formula; space group; case; method; bulk modulus B0 [GPa]; experimental value
rhombohedral B₂PSb; No. 160; (0001) in-plane biaxial strain of +3%; GGA-PBEsol; 103; -
zinc blende ZnS; -; -; DFT-LDA; 88; bulk modulus = 76 GPa (cubic ZnS type, mean cation polyhedral modulus, equals crystal's by symmetry)